First-principles data

We ran DFT-r2SCAN on a V_O–2H complex near the a-SiO2/a-InGaZnO4 interface in model 2 (in the amorphous SiO2, 1.8 Å away from interface 2) (remark: one site in one model; not checked against measurements) and found that its binding energy (positive if bound) relative to 2 free H atoms (charge +2 before and after) is 5.03 eV, its binding energy (positive if bound) relative to 2 free H atoms (charge +1 before and after) is 4.22 eV, its binding energy (positive if bound) relative to 2 free H atoms (charge 0 before and after) is 4.87 eV and its binding energy (positive if bound) relative to 2 free H atoms (Fermi level at the CBM of amorphous InGaZnO4) is 5.03 eV.